With HSE06, we obtain for a H interstitial next to a Zn vacancy defect in ZnTe (lowest formation energy configuration for each q) (remark: not checked against measurements) a lowest principal value of the defect elastic dipole, q = -1, Fermi energy at the valence-band maximum (expansion positive) of -3.2 eV, a second-largest principal value of the elastic dipole tensor Pij at q = -1 with the Fermi level at the valence band edge (positive sign for expansion) of -1.7 eV and a largest eigenvalue of the defect force-dipole tensor at charge -1, with the Fermi level at the valence band edge (positive when the defect expands the lattice) of -1.7 eV. Calculations on thermal ALD of CuAl2 on Al/Cu-terminated θ-CuAl2(101) from [CuI]3, then Al(CH3)2Cl, then H2 (doses: 10 Pa for 2 s then 100 Pa for 10 s then 100 Pa for 10 s, with 5 s purges) with a mean-field microkinetic model on RPBE//rev-vdW-DF2 (worse than guessing on published processes) (remark: this model missed its lab check; growth may be false or begin too cold, as the functionals may put it too far downhill; growth from the precursor alone may be false; saturation is unsure, as dense layers rebuild the surface; unlimited, CVD-like growth from an endless supply of gas, off the film's composition, with solid C favoured; the amount may depend on the film's assumed reach; the co-reactant alone keeps depositing its own metal) yield a net GPC (Al, 400 °C) of 86 atoms/nm² and a net GPC (Cu, 400 °C) of 69 atoms/nm². Calculations on a Si atom (bonded to H and 3 N) of intact adsorbed SiH(NMe2)3 on pristine cobalt (0001) substrate (areal coverage of 1.19 per square nanometer) with RPBE ΔSCF on r²SCAN+rVV10 geometries (remark: not checked against measurements; at best metastable, as a reacted form is lower) yield a core-level Si 2p3/2 binding-energy shift (relative to Si bonded to H and 3 N in gaseous SiH(NMe2)3, after adding the adsorbate-free surface's work function) of -0.11 eV. Calculations on the reaction TiCp2* → Ti(Cp)* + (Cp)* on Si-terminated TiSi(210) (axes b < c < a) with harmonic transition-state theory on RPBE//rev-vdW-DF2 (remark: the surface itself rearranges; DFT didn't follow the whole path) yield a lg(k_fwd/s⁻¹) at 200 °C of 7.7, a lg(k_fwd/s⁻¹) at 300 °C of 8.7 and a lg(k_fwd/s⁻¹) at 400 °C of 9.4. With LAK on r²SCAN geometries, we obtain for a Ga atom (neighbours O at 1.79, 1.79, 1.88 and 1.95 Å; nearest metal Ga at 2.62 Å; 2.44 Å from the defect) at an O vacancy (charge +2; the missing O was bonded to 2 Ga and 1 Zn; nearest metals Zn at 2.1 Å, Ga at 2.4 Å, Ga at 2.6 Å, Ga at 2.9 Å and Ga at 3.2 Å) in amorphous Ga-Zn oxide (Ga:Zn = 5:1) (remark: such values missed their lab check; a learned potential made the glass) a gallium-71 quadrupolar coupling C_Q of 31.0 MHz and a quadrupole asymmetry parameter η of 0.51. With RPBE, we obtain for CdS (P6_3mc) (wurtzite, (10-10)[-12-10] shear, all other stress components relaxed) (remark: the same calculation in r2SCAN missed its lab check) an ideal shear strength (ISS) taken as the first peak in true stress of 3.11 GPa. With RPBE//rev-vdW-DF2, we obtain for the reaction SiH3CH3* → CH3* + SiH3* on Ni-terminated δ-Ni2Si(100) (axes b < a < c) precovered with 13.4 Si per nm² (1.05 nm² surface supercell) (remark: the surface itself rearranges; the reactant is unbound in this method, so this means little) an Ea from the adsorbed reactant of 1.69 eV. Calculations on an ordered alloy with Os on 1 of 16 W sites in W (Im-3m) (neutral W15Os cell of symmetry Pm-3m, in tension along [100], other stresses relaxed) with r2SCAN yield a relative change in volume ΔV/V0 under 15% tensile strain of 4.5 %. Calculations on an additional Cl atom in a-TiSi (mean value for the set of cells) with r²SCAN on a learned potential's geometries (remark: a learned potential made the glass; too high, as those sites weren't relaxed in DFT) yield a median ΔE_site of the other sites above the global-minimum site of 2.47 eV. With r²SCAN ΔSCF on r²SCAN+rVV10 geometries, we obtain for a C atom (in C5H7O2; bonded to H and 2 C) of reacted acetylacetone (enol) (split into C5H7O2 (on Al) and H (on O)) on hydroxylated (1-102)-oriented α-Al2O3 slab with 4.1 singly coordinated and 4.1 bridging OH groups per nm² (areal coverage of 0.82 per square nanometer) (remark: other products may be lower) a C 1s core ionization energy (relative to the vacuum level of the surface with no adsorbate, calibrated using one experimental peak) of 289.57 eV. With PBEsol on r²SCAN geometries, we obtain for Pt on W's site in amorphous W50Si20N30 (mean over sites) (remark: not checked against measurements; a learned potential made the glass; only 2 sites gave a value; sites were chosen for an easy hop of the host's atom) an E_bind to an adjacent W vacancy (> 0 for attraction) of 0.18 eV and a ΔEa vs W self-diffusion, vacancy hop (barrier difference − binding) of -1.28 eV. Calculations on an ordered monolayer of the phosphonic acid C12H11O3P (R-PO(OH)2 → RPO3H* + ½ H2, R = biphenyl-4-yl) on pristine (111) facet of Ir (surface density 4.49 molecules per nm², 2 in each cell) with rev-vdW-DF2 (remark: this kind of calculation missed its lab check; such changes were mostly too negative) yield an overlayer-induced change in work function ΔW of -2.78 eV. With optB88-vdW//rev-vdW-DF2, we obtain for the AlH(CH3)2* → Al(CH3)2* + H* step on Al-terminated RuAl(100) at a PF3 precoverage of 1.9 nm⁻² (1.07 nm² surface supercell) (remark: this method puts whole depositions too far uphill; it may split as it lands) a ΔE of reaction with adsorbates at infinite separation of 0.50 eV. With transition-state theory on r²SCAN+rVV10, we obtain for an isolated W adatom on Cu(110) under 3% biaxial tensile strain (remark: not checked against measurements; the adatom is metastable, as it's lower once it enters or rearranges the surface; functionals disagree on its spin) an adatom hop rate per path along the second-easiest diffusion direction at 25 °C of 2.5e-17 s⁻¹, an adatom hop rate per path along the second-easiest diffusion direction at 100 °C of 1.6e-11 s⁻¹, an adatom hop rate per path along the second-easiest diffusion direction at 250 °C of 6.7e-05 s⁻¹ and an adatom hop rate per path along the second-easiest diffusion direction at 400 °C of 0.32 s⁻¹. With r2SCAN, we obtain for a Ga atom (neighbours O at 1.85, 1.86, 1.92 and 1.96 Å; nearest metal Ga at 3.03 Å; 3.26 Å from the defect) at interstitial H (charge +1; as a hydroxyl; nearest metals Ga at 2.4 Å, Ga at 2.5 Å, Ga at 2.8 Å, Ga at 3.0 Å and Ga at 3.1 Å) in amorphous Ga2O3 (remark: not checked against measurements; a learned potential made the glass; includes a lasting rearrangement of the glass; without the cell's charged background, about 0.2 eV higher per unit of positive charge; with the core hole its sign may differ) a Ga 1s binding energy shift in the initial-state approximation, relative to the Ga mean in the pristine film of 0.37 eV and an initial-state ΔBE(Ga 1s) vs. the same atom without the defect of 0.44 eV. With rev-vdW-DF2, we obtain for solid Ga2(C5H4N)2(Me)4 (C5H4N has SMILES [c-]1ccccn1) (molecular crystal, sp. gr. C2/c, Z_prim = 4, one ordered configuration of the disordered crystal) a dens. of 1.541 g/cm^3, a lattice repeat distance along the unique axis of 16.709 Å and a lowest non-acoustic phonon frequency at the Gamma point of 10 cm^-1.